DFT results

Q: What does r²SCAN give for an H atom (neighbours In at 1.85 Å (which has 4 O), Ga at 1.93 Å (4 O); nearest O at 2.53 and 2.58 Å) at an O vacancy holding one H (charge -1; as H on metal; the missing O was bonded to 2 In and 1 Ga; nearest metals Ga at 1.6 Å, In at 2.1 Å, In at 2.7 Å, Ga at 3.5 Å and Ga at 3.6 Å) in a-InGaZnO4 cooled at a rate of 270 × 10¹² K/s (remark: such values missed their lab check, which had only other elements; a learned potential made the glass; it may ionize in a larger cell; metals trap two of the electrons, and in HSE06 such forms are almost never as stable as charge +1)?
A: The ²H quadrupole coupling constant C_Q is 0.050 MHz and the EFG asymmetry parameter η is 0.27.

Q: What does r2SCAN+rVV10 give for a slab model of the orthorhombic Pca21 ZrO2 (111) surface (free-standing, 10 cation layers) (spontaneous polarization along c, positive termination takes up 1 OH⁻ and negative termination 1 H⁺, both per 46 Å²) (remark: not checked against measurements)?
A: The average M–OH distance for OH bridging 2 metal centers on the P+ side is 2.27 Å and the mean net charge from Bader analysis of OH with 2 cation neighbours on the polarisation's positive face is -0.70 e.

Q: What does transition-state theory on rev-vdW-DF2//r2SCAN+rVV10 give for the reaction O-H* + HfCp2Cl2 → O-Hf(C5H5)Cl2* + CpH (HfCp2Cl2 = dichlorobis(cyclopentadienyl)hafnium) at a full inhibitor layer of acetic acid (bound by AcOH + OH* → C2H3O2* + H2O; 6.7 per nm²), less one molecule per cell, on a-HfO2 slab with 6.7 surface OH per nm² (1.19 nm² slab cell, gas phase at 10 Pa) (remark: not checked against measurements; a surface atom is drawn up, over an unknown barrier; from a constrained structure, not a true saddle; one patch of a glass that a learned potential made; the true top may be higher; with estimated vibrations)?
A: The log10 of the net rate per site in s⁻¹ at 150 °C, ignoring competing reactions is -14.5, the log10 of the net rate per site in s⁻¹ at 250 °C, ignoring competing reactions is -12.1 and the log10 of the net rate per site in s⁻¹ at 350 °C, ignoring competing reactions is -10.5.

Task: estimate the rev-vdW-DF2 result for Ru(acac)2(CO)2 adsorbed on Ru(0001) precovered with 5.0 H per nm² (1.59 nm² cell, acac: acetylacetonate) (remark: this method missed its lab check on clean surfaces; the search may have missed a lower arrangement of the layer).
Answer: adsorption energy, with more negative values meaning stronger binding -2.68 eV and ΔΔE_ads vs. clean surface (positive = weaker binding) 0.20 eV

Q: What does r²SCAN give for interstitial H near the interface of Al2O3 on 4H-SiC(0001) (4.9 Å into the amorphous Al2O3 from interface 1, the Si face, (0001), of 4H-SiC against Al2O3, bonded to 1 O at charge +1, bonded to 2 Al at charge -1, Fermi level at the VBM of 4H-SiC, against H2 molecules) (remark: one site in one model; not checked against measurements)?
A: The ΔEf, charge state +1 is -0.46 eV and the ΔEf, charge state 0 is 2.53 eV.

Q: What does r2SCAN+rVV10//rev-vdW-DF2 give for CCCC(a) → 2 C2(a) over the Al/Ir-terminated IrAl(110) facet (remark: the same calculation in rev-vdW-DF2 missed its lab check)?
A: The activation barrier relative to the adsorbed reactant is 1.44 eV.

Task: estimate the optB88-vdW//rev-vdW-DF2 result for the reaction CHNH2* → NH2* + CH* on Si-terminated CoSi2(111) (remark: not checked against measurements).
Answer: reaction energy with each species adsorbed separately -0.15 eV

Q: What does r²SCAN give for an In atom (neighbours O at 2.04, 2.09, 2.10, 2.14 and 2.56 Å; nearest metal In at 3.30 Å; 5.32 Å from the defect) at an O vacancy (charge +1; the missing O was bonded to 2 In and 2 Zn; nearest metals In at 1.9 Å, Zn at 2.1 Å, In at 2.4 Å, Zn at 2.5 Å and Zn at 3.5 Å) in non-crystalline In–Ga–Zn oxide with [In]:[Ga]:[Zn] = 2:1:3 (remark: not checked against measurements; a learned potential made the glass; this method's Ga and In couplings were 30 to 70% too small in two measured radicals; the isotropic part lacks core polarization; this form is never the stable one in HSE06)?
A: The isotropic hyperfine constant A_iso of ¹¹⁵In is 42.6 MHz, the ¹¹⁵In HFCC (smallest-magnitude principal component) is 38.7 MHz, the ¹¹⁵In hyperfine coupling tensor principal component (intermediate in magnitude) is 39.4 MHz and the ¹¹⁵In hyperfine interaction along the principal axis of strongest coupling is 49.7 MHz.

Q: What does PBEsol on HSE06 geometries give for the Co_{Zn} defect in wurtzite zinc oxide (charge +1, spin 2, about Cs symmetry, nucleus: O with 4 Zn at 1.95 to 1.98 Å, 4.96 Å from the atom with the most spin, mean of 6 alike) (remark: not a gapped ground state in this method)?
A: The ¹⁷O isotropic hyperfine coupling constant is -0.50 MHz, the ¹⁷O dipolar hyperfine coupling T (A∥ = a_iso + 2T) is -0.34 MHz, the electric quadrupole interaction constant eQV_zz/h of O-17 is -0.36 MHz and the net spin within the atom's Voronoi cell is 0.006 electrons.

Q: What does HSE06 on r2SCAN+rVV10 geometries give for an Al-site vacancy defect within a 180° ferroelectric domain wall lying in the (21-30) plane of wurtzite AlN (IDB* inversion domain boundary, kinks every 2½ unit cells, wall step by motion of these kinks, defect charge -3, 1 defect per 82 Å² of wall) (remark: not checked against measurements; uncorrected for its images' field, which can attract the wall)?
A: The defect-to-DW binding energy (positive means attraction) is 0.604 eV and the energy difference between the two domains (absolute value) is 0.000 eV.

Q: What does r2SCAN + one-dimensional multiphonon theory with HSE06 coupling give for the B_{i} defect in diamond cubic silicon [Fd-3m, #227] (total magnetic moment 1 μB for q = 0 and 0 μB for q = -1) (remark: one charge is never the lowest (negative U); such values missed their lab check badly, and real capture can be far faster)?
A: The electron-capture cross section of the 0 charge state at 300 K, direct multiphonon process is 2e-14 cm².

Task: estimate the r2SCAN+rVV10//PBE0-D3(BJ) result for the gas-phase reaction CH3CH(OH)CH2NCH2 → CH2CHCH2NCH2 + H2O (remark: the same calculation in ωB97M-V missed its lab check on main-group barriers).
Answer: enthalpy barrier at 298 K for one step 255.1 kJ/mol

Task: estimate the PBEsol result for polar orthorhombic Hf0.75Zr0.25O2 (space group 29) with cation-site La at 6.25% and compensating O vacancies on 1.56% of the O sublattice (at zero stress, single quasirandom Hf23Zr7La2O63 supercell without domain walls, tensor axes: 1 long axis, 3 along P (P = 0 in fluorite)) (remark: not checked against measurements).
Answer: piezoelectric strain coefficient d33 -2.4 pm/V, piezoelectric strain coefficient d31 -2.5 pm/V, piezoelectric strain coefficient d32 -2.5 pm/V, piezoelectric strain coefficient d15 -3.5 pm/V, piezoelectric strain coefficient d24 7.9 pm/V and effective piezoelectric coefficient d33,f of a clamped film along c -4.05 pm/V

Task: estimate the ωB97M-V//r2SCAN+rVV10 result for an inhibitor layer of phenylphosphonic acid (bound by PhPO3H2 + OH* → PC6H6O3* + H2O) on a-SiO2 slab with 4.1 surface OH per nm² (1.45 nm² supercell) (remark: r2SCAN+rVV10 missed its lab check on layers' densities and losses; one patch of a glass that a learned potential made; the slab has a lower form).
Answer: saturation coverage θ_sat (filled until no sites remain or further molecules gain over 0.8 eV less than the first) 3.4 molecules per nm²

Task: estimate the ωB97M-V//ωB97X-D3(BJ) result for ion-pair production in the gas phase (e + Ta(NH2)2 → Ta(NH2)⁺ + NH2⁻ + e) (remark: not checked against measurements; a ground state's spin is unsure).
Answer: thermodynamic energy threshold E_thr at 0 K 10.72 eV

Q: What does r2SCAN+rVV10 give for the reaction O-H* + ZnEt2 → O-ZnEt* + C2H6 (first ligand exchange) on hydroxylated anatase TiO2(001) with 4.7 terminal OH/nm² (1.28 nm² surface cell)?
A: The transition-state interatomic distance of the H–C bond made in the reaction is 1.52 Å, the transition-state interatomic distance of the Zn–O bond made in the reaction is 2.89 Å, the d(O–H) at the TS (bond cleaved) is 1.16 Å, the d(Zn–C) at the TS (bond cleaved) is 2.06 Å and the lower bound on the TS imaginary frequency is 793 cm⁻¹.